Calculated properties

Within r2SCAN, Bi2O2S (space group No. 58) (+0.5% biaxial strain in the (100) plane) (remark: doubtful) is found to have a hole mass (harmonic mean over directions) of 0.916 m_e.
NaSrHfNbO6 (space group F-43m) was studied in LAK (remark: doubtful), where its hole mass (harmonic mean over directions) equals 1.520 m_e.
Within LDA, SeO3 (space group No. 40) is found to have a hole mass (harmonic mean over directions) of 2.711 m_e.
Within LDA, IrSeF (space group No. 156) is found to have a hole mass (harmonic mean over directions) of 0.473 m_e.
Within LDA, HfSn4Se10 (space group P-3m1) (-0.5% biaxial strain in the (0001) plane) is found to have a hole mass (harmonic mean over directions) of 0.263 m_e.
Within r2SCAN+D3(BJ), C3HClS3 (space group No. 14) is found to have a hole mass (harmonic mean over directions) of 2.625 m_e.
C4H12I4N2 (space group No. 2) (at 3 GPa) was studied in PBEsol+D3(BJ), where its hole mass (harmonic mean over directions) equals 1.095 m_e.
Within MS2, Li2MnSiSe4 (space group No. 121) (+0.75% biaxial strain in the (001) plane) (remark: doubtful) is found to have a hole mass (harmonic mean over directions) of 1.727 m_e.
Within rVV10, C7H6N2 (space group No. 4) (remark: doubtful) is found to have a hole mass (harmonic mean over directions) of 6.605 m_e.
CaSeF (space group C2/m) was studied in PBEsol, where its hole mass (harmonic mean over directions) equals 2.374 m_e.
Within rMGGAC, CsRbLa2O4 (space group No. 187) is found to have a hole mass (harmonic mean over directions) of 1.703 m_e and a median energy of the optical transitions of 9.267 eV.
Within mBJ, 2H delafossite YCuO2 (-4.5% biaxial strain in the (0001) plane, other dimensions held) (remark: doubtful) is found to have a hole mass (harmonic mean over directions) of 2.901 m_e.
In2GaPAs2 (space group No. 6) was studied in r2SCAN+rVV10 (remark: doubtful: the gap is so narrow that the bands may be inverted), where its hole mass (harmonic mean over directions) equals 0.078 m_e.
KInI3 (space group No. 146) was studied in r2SCAN+D3(BJ), where its hole mass (harmonic mean over directions) equals 0.887 m_e.
Ba2CaSe3 (space group P-3m1) was studied in TASK, where its hole mass (harmonic mean over directions) equals 0.609 m_e.
Within r2SCAN, CsRbLi2Br4 (space group No. 44) (remark: doubtful) is found to have a hole mass (harmonic mean over directions) of 1.320 m_e.
C6N4 (space group No. 14) (+1.6% biaxial strain in the (010) plane, other dimensions held) was studied in rev-vdW-DF2 (remark: doubtful), where its hole mass (harmonic mean over directions) equals 2.195 m_e.
Within PBEsol, BaGe3Te4 (space group Pm) is found to have a hole mass (harmonic mean over directions) of 0.138 m_e.
Within r2SCAN, ZrSnSe2S2 (space group No. 81) (+1.6% biaxial strain in the (110) plane) (remark: doubtful) is found to have a hole mass (harmonic mean over directions) of 2.190 m_e.
wurtzite-derived Mg2PN3 (-2.4% biaxial strain in the (100) plane) was studied in SCAN, where its hole mass (harmonic mean over directions) equals 1.138 m_e.
C4H12Br6O4Ta2 (space group No. 2) was studied in r2SCAN+D3(BJ) (remark: doubtful), where its hole mass (harmonic mean over directions) equals 5.615 m_e.
Within PBEsol, La3CuO6 (space group No. 10) is found to have a hole mass (harmonic mean over directions) of 2.449 m_e, a shear modulus (Hill average) of 54.73 GPa, a Young's modulus (Hill average) of 144.1 GPa, a Poisson's ratio (Hill average) of 0.316 and a longitudinal speed of sound in a polycrystal of 5.552 km/s.
Within OFR2, RbCrS2O8 (space group No. 147) (on the lattice of KCrS2O8) (remark: doubtful) is found to have a hole mass (harmonic mean over directions) of 8.298 m_e.
RbTlSc2Te4 (space group P-6m2) was studied in PBEsol, where its hole mass (harmonic mean over directions) equals 0.338 m_e, its shear modulus (Hill average) equals 20.40 GPa, its Young's modulus (Hill average) equals 51.37 GPa, its elastic constant C11 equals 58.02 GPa and its elastic constant C12 equals 21.97 GPa.
β-Li3TaO4 (space group No. 15) was studied in r2SCAN (remark: doubtful: the cell isn't fully relaxed), where its hole mass (harmonic mean over directions) equals 1.870 m_e.
Within SOGGA11, wurtzite ZnSe (space group P63mc) (+3% uniaxial strain along [11-20]) is found to have a hole mass (harmonic mean over directions) of 0.310 m_e, an energy relative to the unstrained cell of 3.911 meV/atom and a uniaxial stress, positive in tension of 1.900 GPa. Experimentally, unstrained ZnSe (F-43m) has a hole mass of 0.6 m_e (density-of-states).
Within GLLB-SC, HfSiO4 (space group I41/amd) (+0.5% uniaxial strain along [001]) is found to have a hole mass (harmonic mean over directions) of 2.878 m_e.
Na2GeI4 (space group No. 139) was studied in r2SCAN, where its hole mass (harmonic mean over directions) equals 0.127 m_e.
SiCl2F3I (space group Cmce) (at 0.5 GPa) was studied in vdW-DF2, where its hole mass (harmonic mean over directions) equals 1.310 m_e.
Within r2SCAN, LaYAl2O6 (space group No. 44) (remark: doubtful) is found to have a hole mass (harmonic mean over directions) of 1.065 m_e.
Mg4SnSiO8 (space group No. 156) (+2% uniaxial strain along [1-100], other dimensions held) was studied in r2SCAN, where its hole mass (harmonic mean over directions) equals 3.497 m_e, its energy relative to the unstrained cell equals 1.615 meV/atom and its uniaxial stress, positive in tension equals 2.606 GPa.
NaLa2TaO6 (space group No. 14) was studied in PBEsol (remark: doubtful), where its hole mass (harmonic mean over directions) equals 2.950 m_e.